When a 2-atom bismuth cluster supported on β-Si3N4(10-10) bearing 4.5 NH2 and 4.5 NH per square nanometre (most stable of the structures adsorbed flat) is calculated with r²SCAN+rVV10 (remark: may include a change of the surface itself), the shortest Bi-Bi internuclear distance in the cluster is 2.69 Å, the distance to the nearest surface N atom is 2.60 Å, the Σq_Bader over the cluster atoms is -0.03 e, the net Hirshfeld spin moment of the cluster is 0.0 μ_B and the adhesion energy relative to the free cluster frozen in its supported geometry (positive = bound) is 0.78 eV.